First-principles data

Within r2SCAN meta-GGA, monoclinic BaSr3Zn4In4 (Pm) is found to have a mean Ba–neighbor distance (16 nearest neighbors) of 3.698 Å and a mean Sr–neighbor distance (16 nearest neighbors) of 3.653 Å.